First-principles data

Compound & Symmetry & Case & Method & Remark & Result \\
\hline
Rh & Fm-3m & Pb on Rh's site at the intrinsic stacking fault on (111) & r2SCAN meta-GGA & - & Bader charge of Pb at the site nearest the fault plane 0.60 e; nearest-neighbour distance of Pb at the site closest to the fault plane 2.751 angstrom; lead Bader net charge away from the fault (bulk-like site) 0.60 e; nearest-neighbor distance of Pb far from the fault 2.749 angstrom; relaxation volume far from the fault 8.2 Å³ \\
a free-standing (010) film of 6 cation layers cut from monoclinic (P21/c) ZrO2 & - & with 1 NH3 taken up on each face per 27 Å² cell & HSE06 on r2SCAN+rVV10 geometries & not checked against measurements & surface energy (mean of both faces, relative to the crystal and free NH3 at 0 K) 0.98 J/m2; formation energy relative to monoclinic P21/c bulk and gas-phase NH$_3$ at 0 K 274.3 meV per cation; mean NH$_3$ uptake energy per molecule, relative to the adsorbate-free film (negative if downhill) -0.522 eV \\
decomposition of adsorbed Si$_3$H$_8$ to adsorbed SiH$_3$SiH$_2$SiH$_2$ and adsorbed H on silicon-terminated tetragonal MoSi$_2$(112) with 16.9 extra silicon atoms preadsorbed per square nanometer & - & 1.24 nm² cell & optB88-vdW//rev-vdW-DF2 & not checked against measurements; the surface itself rearranges; the layer rearranges into a lower form than its reference; the layer has a lower arrangement that the search missed & surface reaction energy ΔE, each adsorbate in its own cell -1.28 eV \\
H added to a Ga vacancy near the interface of amorphous Al$_2$O$_3$ on amorphous InGaZnO$_4$ & - & 2.2 Å into the amorphous InGaZnO4 from interface 1 & HISS & one site in one model; a metastable level in HSE06; the glass itself may hold the carrier; the passivant doesn't stay bonded at the defect; includes a wider rearrangement of the stack; its depth differs with its charge; the same calculation in HSE06 missed its lab check & ε(+3/+2) − E$_{VBM}$, a-InGaZnO$_4$ 0.72 eV \\
amorphous InGaZnO_x (In/Ga/Zn molar ratio 1/1/2) & - & O atom (neighbours Zn at 1.97 Å (which has 4 O), Zn at 2.06 Å (4 O), In at 2.16 Å (6 O), In at 2.26 Å (6 O); 3.02 Å from the defect) at an O vacancy (charge +1; the missing O was bonded to 2 In and 2 Zn; nearest metals Zn at 1.7 Å, In at 2.3 Å, In at 2.8 Å, Zn at 3.1 Å and Ga at 3.1 Å) & HSE06 on r2SCAN geometries & a learned potential made the glass; it may ionize in a larger cell; this form is never the stable one in HSE06 & s-channel spin population in the atom's projector augmented-wave sphere 0.009 electrons; p-projected spin density integrated over the atomic PAW sphere 0.043 electrons \\
the reaction IrH(PF3)3* → IrH(PF3)2* + PF3* on Si-terminated IrSi(011) (axes b < a < c) & - & - & harmonic transition-state theory on optB88-vdW//rev-vdW-DF2 & the same calculation in rev-vdW-DF2 missed its lab check on barriers & log10 of the forward rate constant in s⁻¹ at 200 °C 4.0; log10 of the forward rate constant in s⁻¹ at 300 °C 5.7; log10 of the forward rate constant in s⁻¹ at 400 °C 6.9; log10 of the reverse rate constant in s⁻¹ at 300 °C, per site at unit coverages -0.3 \\
amorphous InGaZnO_x (In/Ga/Zn molar ratio 1/3/6) & - & O atom (neighbours Zn at 1.86 Å (which has 4 O), Zn at 1.90 Å (4 O), Zn at 1.92 Å (4 O)), defect-free, quenched sample 1, 1 eV broadening, energy scale calibrated to ZnO's measured peak & LAK with a full core hole on r2SCAN geometries & not checked against measurements; a learned potential made the glass & O K-edge absorption cross section at the 1st of 3 peaks 0.83 Mb; oxygen K-edge photoabsorption cross section at peak 2 of 3 0.82 Mb; O K-edge XAS peak height (absolute cross section, 3rd of 3 peaks) 0.46 Mb \\
unsupported (111) nanosheet comprising 5 cationic layers of orthorhombic Pca21-Hf$_{0.5}$Zr$_{0.5}$O$_2$ & - & polar axis c, Hf and Zr in alternate planes, with 1 × (3 O replaced by 2 N) on each face per 45 Å² cell & PBEsol on r2SCAN+rVV10 geometries & not checked against measurements; includes the effect of the field from its faces' net charge & area-normalized excess energy ΔE/2A (average of both faces, relative to the crystal and free NH$_3$ and H$_2$O at 0 K) 2.907 J/m2; total energy referenced to the monoclinic (P21/c) bulk crystal and isolated NH$_3$ and H$_2$O at T = 0 K 878.7 meV per cation; substitution energy relative to the bare film per 3 O replaced with 2 N, with NH$_3$ as reactant and H$_2$O as product (negative if favourable) 4.410 eV \\
wurtzite GaN with Yb on 16.7% of the cation sites & - & stress-free, one quasi-random Ga40Yb8N48 cell & HSE06 hybrid DFT & the same calculation in r2SCAN+rVV10 missed its lab check & electronic dielectric constant in the basal plane 5.30; ε$_∞$ parallel to c 5.43 \\
outward diffusion of H at the Si-terminated MnP-type RhSi(011) surface & - & axes b < a < c, 1.3 H atoms/nm², from its most stable site 2.15 to 4.3 Å deep to that up to 2.15 Å deep & BEEF-vdW on rescaled rev-vdW-DF2 geometries & not checked against measurements & E$_a$ (overall, without ZPE) 0.38 eV \\
CuAu-I ordered In$_{0.5}$Ga$_{0.5}$As & - & Ga-site vacancy, an ordered alloy, in its lowest form at each charge & HSE06 hybrid DFT & not checked against measurements & relaxation volume ΔV$_{rel}$ of the -2 charge state, Fermi energy at the valence band edge -11.9 Å³; relaxation volume for q = -2, E$_F$ at the CBM -45.2 Å³; strain derivative of the defect formation energy, dE_f/dε, for biaxial tension in the (001) plane, q = -2, E$_F$ at the VBM 78 meV/%; formation energy change per unit tensile strain under uniaxial stress along [100] (tetragonal axes), lowest value over orientations, q = -2, E$_F$ at the valence band maximum 30 meV/%; maximum strain derivative of the defect formation energy over orientations, uniaxial tension along [100] of the tetragonal cell, charge state -2, Fermi level at the VBM 46 meV/% \\
gaseous MoMeCl⁺ & - & quartet, cation of: chloro(methyl)molybdenum & ωB97X-D3(BJ) & - & Hirshfeld charge of the molybdenum atom 1.00 e; methyl ligand Hirshfeld charge q(Me) 0.05 e; Hirshfeld charge of the chlorine atom -0.05 e; Mo Hirshfeld spin population 2.81; sum of Hirshfeld atomic spin populations over the methyl ligand 0.04; Cl Hirshfeld spin population 0.14 \\
gas-phase reaction MoI → Mo + I & - & - & PBE0-D3(BJ) & - & BDE_298 249.6 kJ/mol; reaction entropy change at 298 K, 1 bar 85 J/(mol K) \\
SnO2 (P42/mnm) with Nb on 3.12% of the Sn sites (8.6×10²⁰ cm⁻³) & - & periodic array of neutral dopants, at the undoped r2SCAN lattice, no spin-orbit coupling & TASK on r2SCAN geometries & not checked against measurements; dopant states pin the Fermi level, so the carrier count is an estimate & cell volume times rms matrix element of the dopant potential between conduction states separated by 0.66 Å⁻¹ and lying 1.28 eV from the band edge 86 eV Å³ \\
aqueous cleavage of the Sn-O bond of Sn(CH3)(OH)2-OSn(OH)2CH3 (a cluster model of a tin-oxo resist) by H2O2 (keeping its O-O bond) & - & 3 further explicit waters, etchant at 1 mol/L, a path on which the metal first binds the new group & ωB97M-V/C-PCM//B3LYP-D4 & this method missed its lab check; the metal has fewer neighbors than in many solids, so may react far more easily than its film; the metal may hold too few waters; ωB97M-V's barriers on metals are below measured ones; forms with a further bridge, which can be much lower, were left out & Gibbs free energy of activation ΔG‡ at 25 °C for the greatest climb from the reactants or any previously reached minimum 37.0 kJ/mol; base-10 logarithm of the per-bond Eyring rate in s⁻¹ at 25 °C and an etchant concentration of 1 mol L⁻¹ 6.3 \\
near-interface Ga dangling bond backed by three As, HfO$_2$ on GaAs(110) & - & 1.0 Å into the GaAs from interface 2, the lower (110) face of GaAs against HfO2, total charge 0, reaction: Ga• + HF → Ga-F + H & r2SCAN+rVV10 & one path at one site in one model; the released atom ends up bonded, not free; not checked against measurements & initial-state energy relative to the isolated neutral dangling bond and gas-phase HF -0.09 eV; energy of the reaction-path end point relative to the neutral dangling bond and HF at infinite separation -1.01 eV; reaction energy for infinitely separated reactants and products 0.34 eV \\
(101)-oriented α-cristobalite SiO$_2$ with a single-silanol surface concentration of 4.9 × 10¹⁴ cm⁻² & - & surface O atom (bonded to H and Si, and to Ru of the adsorbate; level with the adsorbate-free surface's top heavy atom) beside the adsorbed product of the step O-H* + Ru(EtCp)(dmpd) → O-Ru(EtCp)* + Hdmpd (dmpd = 2,4-dimethylpentadienyl), coverage 0.61 per nm² & r2SCAN ΔSCF on r2SCAN+rVV10 geometries & its lab check passed, but had no case like this; the product may have lower forms & binding energy E$_b$ of the oxygen 1s level with respect to the vacuum level of the surface without adsorbates (calibrated to one measured line) 539.21 eV; XPS chemical shift of O 1s from the substrate component 1.24 eV; initial-state part of BE(O 1s) − BE(substrate O 1s) 1.13 eV; final-state contribution to the O 1s core-level shift relative to the substrate peak 0.11 eV \\
amorphous In-Ga-Zn oxide (In:Ga:Zn = 1:2:1) & - & O atom (bonded to 2 In and 1 Ga; 3.76 Å from the defect) at an O vacancy (charge +2; the missing O was bonded to 1 In and 2 Ga; nearest metals In at 1.8 Å, Ga at 2.1 Å, Ga at 2.9 Å, Zn at 3.2 Å and Ga at 3.3 Å) & r2SCAN meta-GGA & such values missed their lab check; a learned potential made the glass & C_Q(¹⁷O) 6.57 MHz; asymmetry parameter η of the electric field gradient tensor 0.28 \\
P solute at the fcc Ir Σ3 (112)[1$\bar{1}$0] STGB & - & interstitial, 1.38 solute atoms per nm² & PBEsol + Landauer transport & the same calculation in r2SCAN missed its lab check on pure metals' clean boundaries; may not be converged & solute-induced increase in specific grain boundary resistance -0.060 fΩ m²; areal resistance 0.502 fΩ m²; mean reflection coefficient for electrons 50.2 %; G/A (Landauer) 1.001 ×10¹⁵ S/m² \\
Cl-adsorbed AlN(10$\bar{1}$0) (θ = 4.3 Cl/nm², initially adsorbate-free surface) & - & reaction Cl(g) → Cl(surface), 0.93 nm² cell & rev-vdW-DF2//r2SCAN+rVV10 & not checked against measurements; a rebuilt layer, which a real surface needn't reach & coverage-averaged reaction energy, 0 → this coverage -3.29 eV \\
a Si vacancy near the interface of pseudomorphic Si0.5Ge0.5 on Si(001) & - & 0.7 Å into the Si from interface 1, at a site bonded to 1 Ge + 3 Si & HISS & one site in one model; a nearby site is lower; a lower state of another sort isn't counted; the same calculation in HSE06 missed its lab check & U_eff (q = +1) 0.28 eV \\
cubic In$_2$O$_3$ & - & Cu incorporated on the In sublattice, S6-symmetric In site, charge +2 & r2SCAN meta-GGA & - & Cu–O distance to the 6 nearest O neighbors 1.97 angstrom \\
isolated neutral Ti–Ga atom pair & - & lowest electronic state found, relative to the separate atoms & scalar-relativistic PBE0 & not checked against measurements & interatomic potential at 2 Å 0.116 eV; interatomic potential at 2.2 Å -0.980 eV \\
gas-phase ion-pair formation e⁻ + SiH3(iBu) → SiH3⁻ + iBu⁺ (rearranged) + e⁻ & - & - & CCSD(T)//ωB97X-D3(BJ) & not checked against measurements & thermodynamic threshold energy at 0 K 8.82 eV \\
wurtzite ZnO & P63mc & Li on Zn's site, net spin 1 μB at charge 0 and 0 μB at charge -1 & HSE06 + one-dimensional multiphonon theory & this level is far from its measurements; such values missed their lab check badly, and real capture can be far faster & direct multiphonon electron capture cross-section at 300 K, charge state 0 2.8e-21 cm²; direct multiphonon electron capture cross-section at 150 K, charge state 0 5.9e-23 cm²; direct multiphonon electron capture cross-section at 450 K, charge state 0 3.5e-20 cm²; electron capture coefficient C$_n$ at 300 K by direct multiphonon capture, initial charge state 0 6.5e-14 cm³/s; local Arrhenius activation energy of the electron-capture cross-section σ$_n$ at about 300 K, trap charge 0 before capture 0.17 eV \\
ZrO$_2$ (polar orthorhombic Pca2₁) doped with Er on 12.5% of the cation sublattice and charge-balanced by vacancies on 3.12% of O sites & - & stress-free, one quasi-random Zr28Er4O62 cell, single domain, axis 1 the long one and 3 along the polarization as counted from fluorite & DFT (PBEsol) & not checked against measurements; a more distorted form of the stress-free polar phase is lower & second-order elastic constant C11 333 GPa; second-order elastic constant C22 351 GPa; second-order elastic constant C33 362 GPa; second-order elastic constant C23 129 GPa; second-order elastic constant C13 118 GPa; second-order elastic constant C12 142 GPa \\
the gas-phase dissociative ionization e⁻ + TiCpBr → TiBr + Cp⁺ + 2 e⁻ & - & - & CCSD(T)//ωB97X-D3(BJ) & not checked against measurements & thermodynamic threshold energy at 0 K 13.31 eV \\
gaseous [SbF3]2 & - & - & PBE0-D3(BJ) & - & dipole moment μ 0.02 D; highest occupied molecular orbital (HOMO) energy -9.62 eV; calculated E$_{gap}$ (HOMO-LUMO) 7.65 eV; zero-point correction 33.2 kJ/mol; S°(298 K) 460 J/(mol K); strongest IR band position (harmonic) 568 cm-1 \\
isolated neutral Rh–Pt atom pair & - & lowest electronic state found, spin-unrestricted & scalar-relativistic ωB97M-V & unlike r2SCAN's & N↑ − N↓ at 0.6 Å separation 1; N↑ − N↓ at 1.3 Å separation 1 \\
the gas-phase dissociation MoSF4⁻ → MoF4 + S⁻ & - & - & ωB97M-V//ωB97X-D3(BJ) & not checked against measurements; unsure, as CCSD(T) disagrees & ΔE$_{diss}$(0 K) 4.64 eV \\
niobium selenide Nb$_3$Se$_4$ & #176 & r2SCAN structure & HSE06 + Boltzmann transport with a constant mean free path & the same calculation in r2SCAN missed its lab check; the mean Hall coefficient's sign depends on the scattering that is assumed; so anisotropic that a polycrystal's value can lie far from the mean; numerically unsure, as it hardly conducts in one direction & apparent Hall density at T = 295 K based on the magnitude of the average R$_H$ 0.234 ×10²² cm⁻³ \\
gaseous Ta(NMe2)5⁻ & - & doublet, anion of: pentakis(dimethylamido)tantalum (PDMAT) & ωB97X-D3(BJ) & the ion is at best metastable & Hirshfeld charge of the tantalum atom 0.64 e; Hirshfeld charge of the most electron-rich dimethylamido ligand -0.35 e; highest Hirshfeld charge on an NMe2 ligand -0.30 e; Ta Hirshfeld spin population 0.75; minimum Hirshfeld spin population on a single dimethylamido ligand 0.02; maximum integrated Hirshfeld spin density on one dimethylamino group 0.08 \\